Calculated properties

[r2SCAN+rVV10] RhTe6 [R-3]: net magnetic moment = 0.00 μB per atom
[DFT (PBE)] Nb2CAs MAX phase [P63/mmc]: net magnetic moment = 0.00 μB per atom
[r2SCAN meta-GGA] BaAs2O6 [C2/c]: net magnetic moment = 0.00 μB per atom
[DFT (PBE)] LuSbO4 [Cmmm]: net magnetic moment = 0.00 μB per atom
[DFT (PBE)] Cr2KCl5 [P4/mmm]: net magnetic moment = 0.00 μB per atom
[r2SCAN meta-GGA] SnRhCoTi [F-43m]: net magnetic moment = 0.50 μB per atom
[r2SCAN meta-GGA] MnTlO4 [Pnma]: net magnetic moment = 0.00 μB per atom
[r2SCAN meta-GGA] Ga4PtNiLi [P4/mmm]: net magnetic moment = 0.00 μB per atom
[r2SCAN meta-GGA] ThCeN3 [C2/m]: net magnetic moment = 0.00 μB per atom
[r2SCAN meta-GGA] CaO6H4 [C2/m]: net magnetic moment = 0.00 μB per atom
[r2SCAN meta-GGA] TaEuCN [R3m]: net magnetic moment = 0.00 μB per atom
[r2SCAN+U] Ni2NaSbO6 [P312]: net magnetic moment = 0.00 μB per atom
[r2SCAN+rVV10] La4CaTe7 [P-3m1]: net magnetic moment = 0.00 μB per atom
[r2SCAN meta-GGA] CeB4C2 [I4/mmm]: net magnetic moment = 0.00 μB per atom
[r2SCAN meta-GGA] TaAgLi2O4 [P2/c]: net magnetic moment = 0.00 μB per atom
[HSEsol] BiOBr [P213]: net magnetic moment = 0.00 μB per atom
[r2SCAN meta-GGA] PbCs3F5 [P63mc]: net magnetic moment = 0.00 μB per atom
[r2SCAN+U] VK2O3 [Cmcm] (remark: the magnetic order is undecided): net magnetic moment = 0.17 μB per atom
[r2SCAN meta-GGA] ZnSiF6 [R-3]: net magnetic moment = 0.00 μB per atom
[r2SCAN meta-GGA] TiCs2Te3O12 [R-3m]: net magnetic moment = 0.00 μB per atom
[r2SCAN meta-GGA] Sc3RhSi3 [C2/m]: net magnetic moment = 0.00 μB per atom
[r2SCAN meta-GGA] Rb2PbC2O6 [R-3m]: net magnetic moment = 0.00 μB per atom
[r2SCAN meta-GGA] Bi6Mn5Lu [P-31m]: net magnetic moment = 1.68 μB per atom
[r2SCAN+U] CoCsO2 [P4/nmm]: net magnetic moment = 0.00 μB per atom
[DFT (PBE)] TlBa2O [I4/mcm]: net magnetic moment = 0.00 μB per atom
[r2SCAN meta-GGA] HAsO3 [P1]: net magnetic moment = 0.00 μB per atom
[r2SCAN+rVV10] PbI2 [P21/c]: net magnetic moment = 0.00 μB per atom
[r2SCAN meta-GGA] SnHgTl2S4 [I-42m]: net magnetic moment = 0.00 μB per atom
[r2SCAN+rVV10] Mo2Tl3K2I11 [C2/m]: net magnetic moment = 0.00 μB per atom
[r2SCAN+rVV10] Cr6Cs4S7 [P-6m2]: net magnetic moment = 0.00 μB per atom
[DFT (PBEsol)] Na4Al3Si3O14 [C2] (remark: the magnetic order is undecided): net magnetic moment = 0.04 μB per atom
[DFT (PBE)] SnV5C3 [Pmn21]: net magnetic moment = 0.00 μB per atom